First-principles data

| Formula | Symmetry | Functional | Shear modulus G [GPa] | Elastic modulus (E) [GPa] |
|---|---|---|---|---|
| O5V2 | C2/m | r2SCAN+rVV10 | 30 | 77 |